Calculated properties

In-doped SrTiO3 perovskite with 1 In on Ti sites and 1 interstitial hydrogen per 4 f.u., most favorable arrangement found, cell and ions relaxed, space group P1, referred to pseudo-cubic axes a ≤ b ≤ c; PBEsol on r2SCAN+rVV10 geometries (remark: not checked against measurements); average Born effective charge of In along the a axis: 4.11 e; average Born effective charge of In along the b axis: 3.42 e; mean Born effective charge Z*cc of In: 4.28 e; average Born effective charge of O along the a axis: -2.94 e; average Born effective charge of O along the b axis: -2.66 e; mean Born effective charge Z*cc of O: -2.61 e